Computed values

1. orthorhombic Sr<sub>3</sub>MoO<sub>6</sub> (space group Cmc2<sub>1</sub>), non-spin-polarized: r²SCAN formation energy per atom -2.75 eV/atom
2. La5AlSi2O13 (space group P21/m): r²SCAN formation energy per atom -3.60 eV/atom